{"compound": "O vacancy near the SiO2/Si0.5Ge0.5(001) interface, with Si0.5Ge0.5 strained to Si", "system": "4.5 Å deep in the a-SiO2 layer measured from interface 2, bonded to 2 Si", "method": "HISS", "remark": "one site in one model; one charge is only metastable; the same calculation in HSE06 missed its lab check", "defect transition level (+1/0) above EV of Si0.5Ge0.5 [eV]": -2.18}